{"formula": "monoclinic LaTaO4", "sg": "P21/c", "case": "(001) surface, 3.8 Å film", "xc": "PBE", "remark": "doubtful: it includes the strain energy of another functional's geometry", "surface energy [J/m²]": 0.70}
{"formula": "CuSnO2", "sg": "P4mm", "case": "sheet, 1 layer", "xc": "LDA", "remark": "doubtful", "E_vac − EF [eV]": 5.22}
{"formula": "SnSi2(11-20) slab", "sg": "P3m1", "case": "d_slab = 6.2 Å, hydrogen termination", "xc": "r2SCAN+rVV10", "computed bandgap energy [eV]": 1.66}
{"formula": "InAlO3", "sg": "Imma", "case": "N substituting for O (3-fold site), 16.7% N", "xc": "LDA", "total magnetic moment per cell [μB]": 1, "highest spin moment of any atom [μB]": 0.871}
{"formula": "ZnAg3", "sg": "Pm-3m", "case": "V_Ag (q = 0), 32-atom simulation cell, Ag-rich chemical potentials", "xc": "revPBE+D3(BJ)", "remark": "doubtful: it includes the strain energy of another functional's geometry", "E_f [eV]": 1.32}
{"formula": "Pb2Ru(100) slab", "sg": "P4_2/mnm", "case": "13.5 Å thick layer", "xc": "PBEsol", "surface energy [J/m²]": 1.04}
{"formula": "tetragonal ZrO2(101) slab", "case": "11.8 Å thick layer", "xc": "HSE06@PBE", "E_vac − E_CBM [eV]": 2.27, "observed": "ZrO2 (phase not stated): electron affinity = 2.4 eV"}
{"formula": "delafossite PdCoO2", "sg": "R-3m", "xc": "PBE", "remark": "doubtful", "D(E) averaged from about 0.2 eV below to about 0.2 eV above EF [states/eV per atom]": 0.195}
{"formula": "orthorhombic PdSi(010) slab", "case": "6.8 Å thick layer", "xc": "PBEsol", "surface energy [J/m²]": 1.58}
{"formula": "CrVCl6", "case": "2D form", "xc": "RPBE", "max. Γ phonon freq. (computed cell) [cm-1]": 352.2, "highest spin moment of any atom [μB]": 2.935}
{"formula": "AuPt(11-20) slab", "sg": "P-6m2", "case": "12.5 Å thick layer", "xc": "PBEsol", "D(E) averaged from about 0.2 eV below to about 0.2 eV above EF [states/eV per atom]": 0.612}
{"formula": "Sn4Cu(010) slab", "sg": "Ccce", "case": "18.1 Å thick layer", "xc": "PBE", "D(E) averaged from about 0.2 eV below to about 0.2 eV above EF [states/eV per atom]": 0.512}
{"formula": "Pd(111) slab", "case": "20.1 Å thick layer", "xc": "RPBE", "remark": "doubtful: it includes the strain energy of another functional's geometry", "surface energy [J/m²]": 1.08, "observed": "Pd (fcc, Fm-3m): mean surface energy = 2.1 J/m²"}
{"formula": "Al2NiPt(110) slab", "sg": "Pmmm", "case": "6.4 Å thick layer", "xc": "PBEsol", "remark": "doubtful", "D(E) averaged from about 0.2 eV below to about 0.2 eV above EF [states/eV per atom]": 0.501}
{"formula": "hexagonal Y2O3(0001) slab", "sg": "P-3m1", "case": "5.9 Å thick layer", "xc": "PBE", "IP [eV]": 6.34}
{"formula": "RuTi", "case": "(110) film, about 9 Å thick, with Nb for the outermost Ti", "xc": "PBEsol", "D(E) averaged from about 0.2 eV below to about 0.2 eV above EF [states/eV per atom]": 0.618}